Computed values

interstitial O in amorphous In-Zn-O with an In/Zn atomic ratio of 2/1, at a site where it rests at charge 0 as a peroxide ion, with O bonded to In at 2.16 Å, In at 2.36 Å, In at 2.43 Å, In at 2.57 Å, and O bonded to In at 2.20 Å, In at 2.31 Å, Fermi level at the conduction band minimum, against ½O2 by HISS (remark: a learned potential made the glass; not checked against measurements, and a related check on crystals missed; one site in one model) => formation energy (charge -2) -1.13 eV
HCOO adsorbed on Ru(0001) precovered with 9.8 O per nm², 1.02 nm² cell by r2SCAN+rVV10//rev-vdW-DF2 (remark: the same calculation in rev-vdW-DF2 missed its lab check on clean surfaces) => formation energy (against H2O(g), CH4(g) and H2(g)) 0.97 eV, change in adsorption energy from the clean surface (positive if weaker) 0.24 eV
SiH3SiH2 on CoSi2(111) with Si termination and an Co precoverage of 5.4 per nm², slab area 1.12 × 10⁻¹⁴ cm² per cell by RPBE//rev-vdW-DF2 (remark: the same calculation in rev-vdW-DF2 missed its lab check on clean surfaces) => formation energy (against SiH4(g) and H2(g)) -2.06 eV
a C vacancy near the interface of SiO2 on the polar faces of 4H-SiC, 3.1 Å into the 4H-SiC from interface 2, the C face, (000-1), of 4H-SiC against SiO2, at a site bonded to 4 Si, Fermi level at the VBM of 4H-SiC, against graphite by hybrid DFT (HSE06) (remark: one site in one model; involves a charge that breaks a bond of the interface's own; not checked against measurements) => formation energy (charge -1) 7.04 eV, formation energy (charge -2) 9.81 eV
CNH adsorbed on η2-CuAl(001) terminated by Al and Cu (axes b < c < a) by rev-vdW-DF2 (remark: this method missed its lab check) => formation energy (against CH4(g), NH3(g) and H2(g)) 2.25 eV
SiH2Cl adsorbed on Si-terminated MnP-type RhSi(011) (axes b < a < c) precovered with 12.6 Si per nm², slab area 1.58 × 10⁻¹⁴ cm² per cell by RPBE//rev-vdW-DF2 (remark: the same calculation in rev-vdW-DF2 missed its lab check on clean surfaces; the search may have missed a lower arrangement of the layer) => formation energy (against SiH4(g), HCl(g) and H2(g)) -0.95 eV
CH2N adsorbed on Al-terminated NiAl(100) by rev-vdW-DF2 (remark: this method missed its lab check) => formation energy (against CH4(g), NH3(g) and H2(g)) 0.46 eV
cyclo[CCH2CHCHCHCHCH2CH] adsorbed on Al/Cu-terminated θ-CuAl2(101) by rev-vdW-DF2 (remark: this method missed its lab check; the surface itself rearranges) => formation energy (against CH4(g) and H2(g)) 8.57 eV
W vacancy near the interface of amorphous HfO2 on monolayer WSe2, 3.2 Å into the monolayer WSe2 from interface 2, at a site bonded to 6 Se, Fermi level at the VBM of monolayer WSe2, against bcc W by HISS (remark: one site in one model; the carrier is trapped on other atoms nearby; not converged with the cell's size; a hybrid's energy for a metal is a doubtful reference; not checked against measurements) => formation energy (charge -3) 7.84 eV, formation energy (charge -4) 9.32 eV
SiHCl2/Mo3Si(110) (Si termination, N(CH3)2 precoverage 3.7 nm⁻²), slab area 1.35 × 10⁻¹⁴ cm² per cell by r2SCAN+rVV10//rev-vdW-DF2 (remark: the same calculation in rev-vdW-DF2 missed its lab check on clean surfaces; the search may have missed a lower arrangement of the layer) => formation energy (against HCl(g), SiH4(g) and H2(g)) -2.69 eV, change in adsorption energy from the clean surface (positive if weaker) 0.21 eV
single Cl-for-O substitution in a low-density model of amorphous InGaZnO4 at 5.53 g/cm³, O site with In nearest neighbors at 2.14, 2.18, 2.25 and 2.26 Å before doping, EC − EF = 0, energies referred to ½Cl2 and ½O2 by DD-PBE0 (remark: a learned potential made the glass; not checked against measurements; one site in one model) => formation energy (charge +1) 0.96 eV
CH2N adsorbed on Al-terminated Ni2Al3(10-11) by rev-vdW-DF2 (remark: this method missed its lab check) => formation energy (against CH4(g), NH3(g) and H2(g)) 0.16 eV